| formula | system | functional | minimum H-Pt distance between adsorbate H and surface Pt [Å] |
|---|---|---|---|
| atomic H adsorbed on Pt(111), with a quarter layer of O in fcc hollows (2×2) | coverage 0.94 per nm² | rev-vdW-DF2 | 1.56 |